amorphous SiO2 surface with 2.1 trimethylsiloxy and 2.1 OH groups per nm², band of the O-H stretch of weakly hydrogen-bonded OH bonded to Si (2 modes per cell), 1.5 nm² cell by rev-vdW-DF2 (remark: one small patch, and a learned potential made the glass) -> mean length of the stretching bonds 0.978 Å
H/Si(110) at a coverage of one H on every top-layer Si atom, etch step (*Si)(*SiH)2SiH + NH3(g) → (*SiH)2SiH(NH2) + *SiH (NH3 breaking the Si-Si back bond), 1.25 nm² cell by r2SCAN+rVV10 -> change in the cell's outward dipole (with the products adsorbed, from the surface before the step) 0.09 e Å
bare TiN(100) surface, bis(cyclopentadienyl)ruthenium adsorbed on a full inhibitor layer of bis(dimethylamino)dimethylsilane (bound by SiMe2(NMe2)2 → SiC4H12N* + C2H6N*; 1.1 per nm²), less one molecule per cell,, 1.78 nm² cell by r2SCAN+rVV10 (remark: not checked against measurements) -> molecular adsorption energy (negative if bound) -0.84 eV
the reaction AlH2(iPr-amd)* → AlH2* + iPr-amd* on Al/Ni-terminated NiAl(110), iPr-amd: N,N'-diisopropylacetamidinate by rev-vdW-DF2 (remark: a much lower path may exist; further bonds break past the saddle) -> Al-N distance in the transition state (breaking bond) 3.83 Å, magnitude of the transition state's imaginary frequency (rigid slab) 26 cm-1, net Bader charge on the adsorbate in the transition state -0.77 e, zero-point correction to the forward barrier -0.13 eV
amorphous InGaZnO4 (cooled at 270 K/ps), O atom (bonded to 4 In; 3.27 Å from the defect) at an O vacancy (charge 0; the missing O was bonded to 2 In and 2 Zn; nearest metals In at 1.4 Å, Zn at 2.0 Å, Zn at 2.0 Å, Zn at 3.3 Å and Ga at 3.3 Å) by HSE06 on r2SCAN geometries (remark: such values missed their lab check; a learned potential made the glass; the structure isn't a minimum in HSE06; includes a lasting rearrangement of the glass) -> quadrupole coupling C_Q of ¹⁷O 1.59 MHz
orthorhombic Pca2₁ ZrO2, (111) film at +1% biaxial strain by GGA-PBEsol (remark: not checked against measurements) -> lattice constant a 5.281 Å, lattice constant b 5.070 Å, lattice constant c 5.086 Å
amorphous In-Ga-Zn oxide (In:Ga:Zn = 1:1:4), Zn atom (with a share of the trapped electrons; neighbours O at 1.97, 2.05 and 2.07 Å; nearest metal Zn at 2.50 Å; 1.58 Å from the defect) at an O vacancy holding one H (charge -1; as H on metal; the missing O was bonded to 4 Zn; nearest metals Zn at 1.1 Å, Zn at 1.6 Å, Zn at 2.2 Å, Zn at 3.2 Å and Zn at 3.3 Å) by HSE06 ΔSCF on r2SCAN geometries (remark: not checked against measurements; a learned potential made the glass; metals trap two of the electrons, and in HSE06 such forms are almost never as stable as charge +1; includes a lasting rearrangement of the glass; without the cell's charged background, about 0.2 eV higher per unit of positive charge) -> core-level Zn 2p binding-energy shift (relative to its element's mean in the defect-free film) 0.03 eV
(0001)-oriented wurtzite AlN between shorted (110)-oriented vanadium electrodes, 8 cation planes thick, bcc V strained to fit the film, abrupt single-domain model, planes counted from the interface that the polarization points away from by r2SCAN+rVV10 (remark: not checked against measurements) -> density of states at the Fermi level in cation plane 7 0.0033 per eV per cation, density of states at the Fermi level in cation plane 8 0.017 per eV per cation
otherwise H-covered 4H-SiC(000-1) with bilayer steps, band of the antisymmetric deformation of SiH3 bonded to Si (2 modes per cell) at the reacting site after the step SiH4(g) → SiH3* + H* (at an atom of a step's edge and the lower terrace's nearest (bare Si and bare C); with very narrow terraces), 2.6 nm² cell by rev-vdW-DF2 (remark: the product may have lower forms) -> harmonic wavenumber (intensity-weighted mean) 912 cm-1
amorphous Al2O3 with 7.2 OH per nm², MoF6 adsorbed on a full inhibitor layer of butylphosphonic acid (bound by BuPO3H2 + OH* → PC4H10O3* + H2O; 5.4 per nm²), 1.11 nm² cell, gas at 10 Pa by transition-state theory on optB88-vdW//r2SCAN+rVV10 (remark: not checked against measurements; one patch of a glass that a learned potential made; the reference layer relaxed to a lower form; the slab has a lower form; with estimated vibrations) -> log10 of the equilibrium fractional coverage by the intact molecule, ignoring reactions (400 °C) -8.6
gaseous AsH2(SiH3)⁺, doublet, cation of: (silyl)arsine by ωB97X-D3(BJ) -> As-H distance (center to ligand) 1.495 Å, As-Si distance 2.400 Å, H-As-H angle 106 degrees, H-As-Si angle 118 degrees
clean ruthenium (0001) surface, ordered monolayer of the thiol C6H6S (R-SH → RS* + ½ H2, R = phenyl), 4.54 molecules per nm², 2 per cell by rev-vdW-DF2 (remark: this kind of calculation missed its lab check; such tilts were far too large) -> mean tilt of the tails from the surface normal 4 degrees
solution-phase equilibrium C6H5O3⁻ + [Ni(H2O)6]²⁺ ⇌ [Ni(C6H5O3)(H2O)4]⁺ + 2 H2O (solvent: water), ligand, in any protonation state: maltolate by PBE0-D3(BJ)/SMD//B3LYP-D4 with no outer waters (remark: the same calculation in ωB97M-V/SMD missed its lab check; the method's mean absolute error on like measurements is 8.8 log units) -> log10 of the binding constant at 25 °C 15.9
aminated (001) surface of monoclinic HfO2 with 3.8 bridging NH2 and 3.8 bridging OH groups per nm², O atom (in C5H7O2; bonded to C, and to 2 Hf of the surface) of reacted acetylacetone (enol) (split into C5H7O2 (on Hf) and H (on N)), coverage 0.95 per nm² by HSE06 ΔSCF on r2SCAN+rVV10 geometries (remark: its lab check passed, but had no case like this; the surface is metastable, as it has a lower form; other products may be lower) -> core-level O 1s binding energy (from the vacuum level of the adsorbate-free surface, calibrated to one measured line) 536.61 eV, core-level O 1s binding-energy shift (relative to the substrate's own line) 1.91 eV
bare Mo(110) surface, F atom (in F5W; bonded to W, and to Mo of the surface; one of 4 alike) of the adsorbed product of the step WF6 → WF5* + F*, coverage 0.89 per nm² by RPBE ΔSCF on r2SCAN+rVV10 geometries (remark: its lab check passed, but had no case like this; the product may have lower forms) -> core-level F 1s binding energy (from the Fermi level, calibrated to one measured line) 684.65 eV
Lu6MoSb2 (space group P-62m), r2SCAN structure by r2SCAN + Boltzmann transport with a constant mean free path (remark: this method missed its lab check; without dispersion, so weakly bound layers or chains may lie too far apart; a component's sign depends on the scattering that is assumed; the bands' parts of the mean Hall coefficient nearly cancel, so unequal scattering could change even its sign; so anisotropic that a polycrystal's value can lie far from the mean) -> ordinary weak-field Hall coefficient at 295 K (negative if electron-like) (field along a) -59.7 ×10⁻¹⁰ m³/C, ordinary weak-field Hall coefficient at 295 K (negative if electron-like) (field along c) 34.2 ×10⁻¹⁰ m³/C, ordinary weak-field Hall coefficient at 295 K (negative if electron-like) (averaged over directions) -28.4 ×10⁻¹⁰ m³/C